Simulation summary

| Crystal | Symmetry | Method | Result |
|---|---|---|---|
| SrCaCrNbO$_{6}$ | No. 7 | r2SCAN+U | EFG V$_{zz}$ (Sr) -3.86 ×10²¹ V/m²; strontium electric field gradient (EFG) asymmetry parameter 0.72; size of the Sr NMR quadrupolar coupling C$_{Q}$ 28.5 MHz; position of the highest-frequency peak in the strontium NQR spectrum 4.54 MHz; EFG V$_{zz}$ (Ca) -1.79 ×10²¹ V/m²; calcium electric field gradient (EFG) asymmetry parameter 0.46 |
| BaPt$_{2}$Al$_{3}$ | No. 63 | DFT-r2SCAN | EFG V$_{zz}$ (Ba) -11.7 ×10²¹ V/m²; barium electric field gradient (EFG) asymmetry parameter 0.51; size of the Ba NMR quadrupolar coupling C$_{Q}$ 66.5 MHz; position of the highest-frequency peak in the barium NQR spectrum 34.7 MHz |
| CaIr$_{6}$Ga$_{12}$ | No. 166 | DFT-r2SCAN | EFG V$_{zz}$ (Ca) -1.25 ×10²¹ V/m²; calcium electric field gradient (EFG) asymmetry parameter 0.00; size of the Ca NMR quadrupolar coupling C$_{Q}$ 1.23 MHz; position of the highest-frequency peak in the calcium NQR spectrum 0.264 MHz |
| Ti$_{5}$GaSn$_{2}$ | No. 140 | DFT-r2SCAN | EFG V$_{zz}$ (Ga) 4.79 ×10²¹ V/m²; gallium electric field gradient (EFG) asymmetry parameter 0.00; size of the Ga NMR quadrupolar coupling C$_{Q}$ 19.8 MHz; position of the highest-frequency peak in the gallium NQR spectrum 9.90 MHz; EFG V$_{zz}$ (Sn) 9.48 ×10²¹ V/m²; tin electric field gradient (EFG) asymmetry parameter 0.54 |
| MnGeAsO | No. 129 | r2SCAN+rVV10 | EFG V$_{zz}$ (O) -0.01 ×10²¹ V/m² |
| Fe1 Li1 O8 W2 | C2/c, monoclinic | r2SCAN+U | EFG V$_{zz}$ (Li) -0.02 ×10²¹ V/m²; lithium electric field gradient (EFG) asymmetry parameter 0.81; size of the Li NMR quadrupolar coupling C$_{Q}$ 0.019 MHz; position of the highest-frequency peak in the lithium NQR spectrum 0.011 MHz; EFG V$_{zz}$ (Fe) 2.56 ×10²¹ V/m²; iron electric field gradient (EFG) asymmetry parameter 0.46 |
| Tl$_{2}$PbUBr$_{8}$ | No. 2 | r2SCAN+U | EFG V$_{zz}$ (Tl) 13.2 ×10²¹ V/m²; thallium electric field gradient (EFG) asymmetry parameter 0.49; EFG V$_{zz}$ (Pb) -26.9 ×10²¹ V/m²; lead electric field gradient (EFG) asymmetry parameter 0.33 |
| LiCaCeCl6 | P-31c | r2SCAN+U | EFG V$_{zz}$ (Li) -0.022 ×10²¹ V/m²; lithium electric field gradient (EFG) asymmetry parameter 0.00; size of the Li NMR quadrupolar coupling C$_{Q}$ 0.022 MHz; position of the highest-frequency peak in the lithium NQR spectrum 0.011 MHz; EFG V$_{zz}$ (Ca) 0.081 ×10²¹ V/m²; calcium electric field gradient (EFG) asymmetry parameter 0.00 |